Simulation summary

- gas-phase dissociative electron attachment e⁻ + Ti(NEt2)2 → Ti(NEt2) + NEt2⁻: ωB97M-V//ωB97X-D3(BJ) (remark: not checked against measurements; a ground state's spin is unsure) thermochemical threshold energy at 0 K 2.81 eV
- the gas-phase dissociative ionization e⁻ + Si(NH2)3 → Si(NH2)2⁺ + NH2 + 2 e⁻: ωB97M-V//ωB97X-D3(BJ) (remark: not checked against measurements) thermochemical threshold energy at 0 K 10.55 eV